| Compound | System | Functional | Remark | Result |
|---|---|---|---|---|
| gaseous WOS2 | name: oxodisulfidotungsten | ωB97X-D3(BJ) | - | zero-point energy E$_{ZP}$ 0.176 eV |
| gaseous Ru(acac)(CO)2⁺ | singlet, cation of: (acetylacetonato)dicarbonylruthenium | ωB97X-D3(BJ) | - | zero-point energy E$_{ZP}$ 3.588 eV |
| gaseous NiHI⁺ | doublet, rearranged, cation of: hydridoiodonickel | ωB97X-D3(BJ) | - | zero-point energy E$_{ZP}$ 0.186 eV |
| gaseous WO(NH2) | name: amidooxotungsten | ωB97X-D3(BJ) | - | zero-point energy E$_{ZP}$ 0.746 eV; lowest harmonic vibrational frequency 185 cm-1; highest harmonic frequency 3660 cm-1 |
| gaseous TiCl3(NHMe) | name: trichloro(methylamido)titanium | ωB97X-D3(BJ) | - | zero-point energy E$_{ZP}$ 1.590 eV |
| gaseous CClBrI⁺ | singlet, cation of: bromochloroiodomethyl radical | ωB97X-D3(BJ) | - | zero-point energy E$_{ZP}$ 0.193 eV |
| gaseous BH(NH2)2 | name: diaminoborane | ωB97X-D3(BJ) | - | zero-point energy E$_{ZP}$ 1.818 eV; lowest harmonic vibrational frequency 358 cm-1; highest harmonic frequency 3744 cm-1 |
| gaseous SiCl3(SH) | name: trichloro(sulfanyl)silane | ωB97X-D3(BJ) | - | zero-point energy E$_{ZP}$ 0.429 eV; lowest harmonic vibrational frequency 118 cm-1; highest harmonic frequency 2743 cm-1 |
| gaseous Mo(CO)(NO)⁺ | triplet, cation of: carbonyl(nitrosyl)molybdenum | ωB97X-D3(BJ) | - | zero-point energy E$_{ZP}$ 0.425 eV; lowest harmonic vibrational frequency 85 cm-1; highest harmonic frequency 2263 cm-1 |
| gaseous HNMe2 | name: dimethylamine | ωB97X-D3(BJ) | - | zero-point energy E$_{ZP}$ 2.534 eV |
| gaseous PH2Br⁺ | doublet, cation of: bromophosphine | ωB97X-D3(BJ) | - | zero-point energy E$_{ZP}$ 0.496 eV |
| gaseous GeH3(SiMe3)⁺ | doublet, cation of: (trimethylsilyl)germane | ωB97X-D3(BJ) | - | zero-point energy E$_{ZP}$ 3.635 eV |
| gaseous BO | name: boron monoxide | ωB97X-D3(BJ) | - | zero-point energy E$_{ZP}$ 0.120 eV; harmonic vibrational wavenumber 1941 cm-1 |
| gaseous Ru(EtCp)Et(CO)2⁺ | doublet, cation of: dicarbonyl(ethyl)(ethylcyclopentadienyl)ruthenium | ωB97X-D3(BJ) | - | zero-point energy E$_{ZP}$ 6.120 eV |
| gaseous SnMe3(CH2tBu)⁺ | doublet, cation of: trimethyl(neopentyl)tin | ωB97X-D3(BJ) | - | zero-point energy E$_{ZP}$ 7.019 eV |
| gaseous WF5(OiPr)⁻ | doublet, anion of: pentafluoro(isopropoxo)tungsten | ωB97X-D3(BJ) | - | zero-point energy E$_{ZP}$ 2.968 eV |
| gaseous V(iPr)Cl3⁺ | triplet, rearranged, cation of: trichloro(isopropyl)vanadium | ωB97X-D3(BJ) | - | zero-point energy E$_{ZP}$ 2.696 eV |
| gaseous MoO2F⁻ | singlet, anion of: fluorodioxomolybdenum | ωB97X-D3(BJ) | - | zero-point energy E$_{ZP}$ 0.193 eV |
| gaseous Se(SiH3)Cl⁻ | doublet, anion of: chloro(silyl)selenium | ωB97X-D3(BJ) | - | zero-point energy E$_{ZP}$ 0.722 eV; lowest harmonic vibrational frequency 78 cm-1; highest harmonic frequency 2229 cm-1 |
| gaseous TiH2F2⁻ | doublet, anion of: difluorodihydridotitanium | ωB97X-D3(BJ) | - | zero-point energy E$_{ZP}$ 0.382 eV; lowest harmonic vibrational frequency 179 cm-1; highest harmonic frequency 1515 cm-1 |
| gaseous TiI⁺ | triplet, cation of: titanium monoiodide | ωB97X-D3(BJ) | - | zero-point energy E$_{ZP}$ 0.020 eV; harmonic vibrational wavenumber 329 cm-1 |
| gaseous 4-MeOC6H4NH2 | name: 4-methoxyaniline | ωB97X-D3(BJ) | - | zero-point energy E$_{ZP}$ 4.112 eV |
| gaseous GeMe4⁺ | doublet, cation of: tetramethylgermane | ωB97X-D3(BJ) | - | zero-point energy E$_{ZP}$ 3.915 eV |
| gaseous RuCl(CO)4 | name: tetracarbonylchlororuthenium | ωB97X-D3(BJ) | - | zero-point energy E$_{ZP}$ 0.936 eV |
| gaseous Ru(allyl)(cod) | name: (allyl)(1,5-cyclooctadiene)ruthenium | ωB97X-D3(BJ) | - | zero-point energy E$_{ZP}$ 6.931 eV |
| gaseous As(NMe2) | name: (dimethylamido)arsenic | ωB97X-D3(BJ) | a ground state's spin is unsure | zero-point energy E$_{ZP}$ 2.232 eV |
| gaseous MoO(Me-amd)⁺ | singlet, cation of: (N,N'-dimethylacetamidinato)oxomolybdenum | ωB97X-D3(BJ) | - | zero-point energy E$_{ZP}$ 3.703 eV |
| gaseous SrH⁺ | singlet, cation of: strontium monohydride | ωB97X-D3(BJ) | - | zero-point energy E$_{ZP}$ 0.089 eV; harmonic vibrational wavenumber 1442 cm-1 |
| gaseous Mo(NtBu)2(OH) | name: bis(tert-butylimido)(hydroxo)molybdenum | ωB97X-D3(BJ) | - | zero-point energy E$_{ZP}$ 7.284 eV |
| gaseous SiCl4(PMe3)⁺ | doublet, in loosely held pieces, cation of: tetrachloro(trimethylphosphine)silicon | ωB97X-D3(BJ) | - | zero-point energy E$_{ZP}$ 3.309 eV |
| gaseous CF3C≡CF⁺ | doublet, cation of: tetrafluoropropyne | ωB97X-D3(BJ) | - | zero-point energy E$_{ZP}$ 0.719 eV; lowest harmonic vibrational frequency 94 cm-1; highest harmonic frequency 2352 cm-1 |
| gaseous GaMe2(GeH3)⁻ | doublet, anion of: (germyl)dimethylgallium | ωB97X-D3(BJ) | - | zero-point energy E$_{ZP}$ 2.518 eV |